According to rev-vdW-DF2, the reaction SiHCl3* → SiHCl2* + Cl* on Si-terminated TiSi(210) (axes b < c < a) (remark: the barrier may be too low, as DFT didn't follow the whole path) has a TS Si···Cl distance (bond cleavage) of 2.98 angstrom, a magnitude of the imaginary vibrational wavenumber at the saddle point, slab kept rigid of 41 cm⁻¹, a q<sub>Bader</sub>(ads) at the TS of -1.07 e and a zero-point vibrational energy correction to the forward reaction barrier of 0.01 eV. At the rev-vdW-DF2 level, SiCl<sub>2</sub>* dissociation to SiCl* + Cl* on Si-terminated IrSi(011) (cell axes ordered b < a < c) shows a TS Si···Cl distance (bond cleavage) of 3.60 angstrom, a magnitude of the imaginary vibrational wavenumber at the saddle point, slab kept rigid of 126 cm⁻¹, a q<sub>Bader</sub>(ads) at the TS of 0.22 e and a zero-point vibrational energy correction to the forward reaction barrier of -0.02 eV. According to rev-vdW-DF2, the reaction SiCl* + H* → HCl* + Si* on Ru/Si-terminated CsCl-type RuSi(110) has a TS Si···Cl distance (bond cleavage) of 2.68 angstrom, a Cl···H distance in the TS geometry (bond making) of 1.49 angstrom, a magnitude of the imaginary vibrational wavenumber at the saddle point, slab kept rigid of 421 cm⁻¹, a q<sub>Bader</sub>(ads) at the TS of 0.36 e and a zero-point vibrational energy correction to the forward reaction barrier of -0.09 eV. According to rev-vdW-DF2, the elementary step SiCl2CH3* + * → SiClCH3* + Cl* on Mo(110) (remark: further bonds break past the saddle) has a TS Si···Cl distance (bond cleavage) of 2.51 angstrom, a magnitude of the imaginary vibrational wavenumber at the saddle point, slab kept rigid of 33 cm⁻¹, a q<sub>Bader</sub>(ads) at the TS of -0.62 e and a zero-point vibrational energy correction to the forward reaction barrier of -0.02 eV. According to rev-vdW-DF2, SiHCl<sub>3</sub>(ads) → SiHCl<sub>2</sub>(ads) + Cl(ads) on the Co(0001) surface (remark: it probably has a faster way to split; the saddle is mainly another motion than the bond's breaking; a reactant or product has no intact minimum; further bonds break past the saddle) has a TS Si···Cl distance (bond cleavage) of 2.10 angstrom, a magnitude of the imaginary vibrational wavenumber at the saddle point, slab kept rigid of 155 cm⁻¹, a q<sub>Bader</sub>(ads) at the TS of -0.21 e and a zero-point vibrational energy correction to the forward reaction barrier of -0.02 eV. At the rev-vdW-DF2 level, the reaction SiCl2* → SiCl* + Cl* on Ni/Si-terminated NiSi(111) precovered with 3.5 Cl per nm² (1.16 nm² cell) (remark: the saddle has no imaginary mode on a rigid slab; the surface itself rearranges; the layer rearranges into a higher form than its reference, and a lower one may exist) shows a TS Si···Cl distance (bond cleavage) of 3.37 angstrom, a q<sub>Bader</sub>(ads) at the TS of -0.39 e and a zero-point vibrational energy correction to the forward reaction barrier of -0.01 eV. At the rev-vdW-DF2 level, the reaction SiCl* → Cl* + Si* on Si-terminated tetragonal MoSi2(112) precovered with 4.8 Si per nm² (1.24 nm² cell) (remark: the barrier may be far too high, as the path may not begin at the reactant's lowest pose; the surface itself rearranges; a lower path, on which other bonds change too, may exist) shows a TS Si···Cl distance (bond cleavage) of 2.58 angstrom, a magnitude of the imaginary vibrational wavenumber at the saddle point, slab kept rigid of 153 cm⁻¹, a q<sub>Bader</sub>(ads) at the TS of -0.41 e and a zero-point vibrational energy correction to the forward reaction barrier of -0.03 eV. At the rev-vdW-DF2 level, the reaction of adsorbed SiCl with adsorbed H to give adsorbed HCl and adsorbed Si on the Si-terminated (110) surface of Mo<sub>5</sub>Si<sub>3</sub> shows a TS Si···Cl distance (bond cleavage) of 2.66 angstrom, a Cl···H distance in the TS geometry (bond making) of 1.50 angstrom, a magnitude of the imaginary vibrational wavenumber at the saddle point, slab kept rigid of 423 cm⁻¹, a q<sub>Bader</sub>(ads) at the TS of -0.12 e and a zero-point vibrational energy correction to the forward reaction barrier of -0.12 eV. At the rev-vdW-DF2 level, the reaction SiCl3CH3* → SiCl2CH3* + Cl* on Si-terminated ZrSi2(021) (axes c < a < b) (remark: DFT didn't follow the whole path) shows a TS Si···Cl distance (bond cleavage) of 2.13 angstrom, a magnitude of the imaginary vibrational wavenumber at the saddle point, slab kept rigid of 77 cm⁻¹, a q<sub>Bader</sub>(ads) at the TS of -0.19 e and a zero-point vibrational energy correction to the forward reaction barrier of -0.02 eV. According to rev-vdW-DF2, the elementary step SiClN(CH<sub>3</sub>)<sub>2</sub>* + * → SiN(CH<sub>3</sub>)<sub>2</sub>* + Cl* on NiSi<sub>2</sub>(111) with Si termination has a TS Si···Cl distance (bond cleavage) of 2.38 angstrom, a magnitude of the imaginary vibrational wavenumber at the saddle point, slab kept rigid of 87 cm⁻¹, a q<sub>Bader</sub>(ads) at the TS of -0.17 e and a zero-point vibrational energy correction to the forward reaction barrier of -0.05 eV. At the rev-vdW-DF2 level, the reaction SiCl2(CH3)2* → SiCl(CH3)2* + Cl* on Ru(0001) shows a TS Si···Cl distance (bond cleavage) of 2.40 angstrom, a magnitude of the imaginary vibrational wavenumber at the saddle point, slab kept rigid of 127 cm⁻¹, a q<sub>Bader</sub>(ads) at the TS of -0.09 e and a zero-point vibrational energy correction to the forward reaction barrier of -0.03 eV. At the rev-vdW-DF2 level, the reaction SiCl* → Cl* + Si* on Ni(111) shows a TS Si···Cl distance (bond cleavage) of 2.47 angstrom, a magnitude of the imaginary vibrational wavenumber at the saddle point, slab kept rigid of 78 cm⁻¹, a q<sub>Bader</sub>(ads) at the TS of 0.16 e and a zero-point vibrational energy correction to the forward reaction barrier of -0.03 eV. At the rev-vdW-DF2 level, surface decomposition of SiCl<sub>3</sub>I* to SiCl<sub>2</sub>I* + Cl* on the Si termination of TiSi<sub>2</sub>(111) in the C54 phase shows a TS Si···Cl distance (bond cleavage) of 2.22 angstrom, a magnitude of the imaginary vibrational wavenumber at the saddle point, slab kept rigid of 71 cm⁻¹, a q<sub>Bader</sub>(ads) at the TS of -0.34 e and a zero-point vibrational energy correction to the forward reaction barrier of -0.03 eV. According to rev-vdW-DF2, *SiClOH → *SiOH + *Cl on t-WSi<sub>2</sub>(112) (tetragonal phase, Si-terminated) has a TS Si···Cl distance (bond cleavage) of 2.31 angstrom, a magnitude of the imaginary vibrational wavenumber at the saddle point, slab kept rigid of 72 cm⁻¹, a q<sub>Bader</sub>(ads) at the TS of -0.26 e and a zero-point vibrational energy correction to the forward reaction barrier of -0.03 eV. At the rev-vdW-DF2 level, the elementary step SiCl<sub>2</sub>F* + * → SiClF* + Cl* on TaSi<sub>2</sub>(10-12) with Si termination shows a TS Si···Cl distance (bond cleavage) of 2.71 angstrom, a magnitude of the imaginary vibrational wavenumber at the saddle point, slab kept rigid of 63 cm⁻¹, a q<sub>Bader</sub>(ads) at the TS of -0.81 e and a zero-point vibrational energy correction to the forward reaction barrier of -0.02 eV. According to rev-vdW-DF2, the elementary step SiCl<sub>3</sub>N(CH<sub>3</sub>)<sub>2</sub>* + * → SiCl<sub>2</sub>N(CH<sub>3</sub>)<sub>2</sub>* + Cl* on NbSi<sub>2</sub>(10-12) with Si termination has a TS Si···Cl distance (bond cleavage) of 2.20 angstrom, a magnitude of the imaginary vibrational wavenumber at the saddle point, slab kept rigid of 72 cm⁻¹, a q<sub>Bader</sub>(ads) at the TS of -0.55 e and a zero-point vibrational energy correction to the forward reaction barrier of -0.01 eV. According to rev-vdW-DF2, the elementary step SiClF* + * → SiF* + Cl* on CoSi<sub>2</sub>(111) with Si termination has a TS Si···Cl distance (bond cleavage) of 2.80 angstrom, a magnitude of the imaginary vibrational wavenumber at the saddle point, slab kept rigid of 91 cm⁻¹, a q<sub>Bader</sub>(ads) at the TS of -0.44 e and a zero-point vibrational energy correction to the forward reaction barrier of -0.03 eV. At the rev-vdW-DF2 level, SiCl<sub>3</sub>I(ads) → SiCl<sub>2</sub>I(ads) + Cl(ads) on Ni-terminated δ-Ni<sub>2</sub>Si(100) (axes b < a < c) (remark: the saddle is mainly another motion than the bond's breaking) shows a TS Si···Cl distance (bond cleavage) of 2.09 angstrom, a magnitude of the imaginary vibrational wavenumber at the saddle point, slab kept rigid of 80 cm⁻¹, a q<sub>Bader</sub>(ads) at the TS of -0.06 e and a zero-point vibrational energy correction to the forward reaction barrier of -0.02 eV. At the rev-vdW-DF2 level, SiCl<sub>2</sub>* dissociation to SiCl* + Cl* on Si-terminated PtSi(011) (cell axes ordered b < a < c) shows a TS Si···Cl distance (bond cleavage) of 3.04 angstrom, a magnitude of the imaginary vibrational wavenumber at the saddle point, slab kept rigid of 85 cm⁻¹, a q<sub>Bader</sub>(ads) at the TS of 0.02 e and a zero-point vibrational energy correction to the forward reaction barrier of -0.02 eV.